Simulation summary

compound, symmetry, case, functional, surface formation energy [J/m²]
zirconium sulfocarbide MAX phase, -, (101̄2) surface, GGA-PBEsol, 2.18
GdAu, "Cmcm, #63", (110) surface, r²SCAN, 1.13